DFT results

At the HSE06 on r2SCAN geometries level, an O atom (bonded to 1 In, 1 Ga and 1 Zn; 3.08 Å from the defect) at an O vacancy holding one H (charge +1; as H on metal; the missing O was bonded to 2 Ga and 1 Zn; nearest metals Ga at 1.8 Å, Ga at 1.9 Å, Zn at 2.6 Å, Zn at 3.0 Å and Zn at 3.2 Å) in amorphous InGaZnO4 of low density (5.24 g/cm³) (remark: such values missed their lab check; a learned potential made the glass) shows a quadrupole coupling C_Q of ¹⁷O of 5.58 MHz.

At the HSE06 on r2SCAN geometries level, an O atom (bonded to 4 Zn; 3.01 Å from the defect) at an O vacancy (charge 0; the missing O was bonded to 1 Ga and 3 Zn; nearest metals Zn at 1.3 Å, Zn at 1.6 Å, Zn at 1.8 Å, Ga at 2.3 Å and Zn at 3.3 Å) in amorphous gallium-zinc oxide (1:5 Ga:Zn) (remark: such values missed their lab check; a learned potential made the glass) shows a quadrupole coupling C_Q of ¹⁷O of 1.77 MHz.

According to HSE06 on r2SCAN geometries, an O atom (bonded to 1 Ga and 3 Zn; 1.88 Å from the defect) at an O vacancy holding one H (charge -1; as H on metal; the missing O was bonded to 2 In and 2 Zn; nearest metals Zn at 2.0 Å, In at 2.1 Å, In at 2.3 Å, Zn at 2.4 Å and Ga at 2.7 Å) in non-crystalline In–Ga–Zn oxide with [In]:[Ga]:[Zn] = 2:1:2 (remark: such values missed their lab check; a learned potential made the glass; it may ionize in a larger cell; metals trap two of the electrons, and in HSE06 such forms are almost never as stable as charge +1) has a quadrupole coupling C_Q of ¹⁷O of -2.12 MHz.

At the HSE06 on r2SCAN geometries level, an O atom (bonded to 4 In; 3.13 Å from the defect) at an O vacancy (charge 0; the missing O was bonded to 4 In; nearest metals In at 1.9 Å, In at 2.1 Å, In at 2.3 Å, In at 2.3 Å and In at 3.4 Å) in non-crystalline In–Ga–Zn oxide with [In]:[Ga]:[Zn] = 10:1:1 (remark: such values missed their lab check; a learned potential made the glass) shows a quadrupole coupling C_Q of ¹⁷O of -1.96 MHz.

According to HSE06 on r2SCAN geometries, an O atom (bonded to 4 Zn; 3.78 Å from the defect) at interstitial H (charge -1; as H on metal; nearest metals Ga at 1.6 Å, Zn at 1.9 Å, Ga at 2.5 Å, Zn at 3.2 Å and Zn at 3.5 Å) in non-crystalline In–Ga–Zn oxide with [In]:[Ga]:[Zn] = 1:3:6 (remark: such values missed their lab check; a learned potential made the glass; usually not the lowest form at this charge) has a quadrupole coupling C_Q of ¹⁷O of 0.68 MHz.